HSEsol predicts that Ca2Pd4InSb3 (space group P-4m2) has a near-Fermi-level density of states (DOS, window half-width ≈ 0.4 eV) of 0.407 states/eV per atom.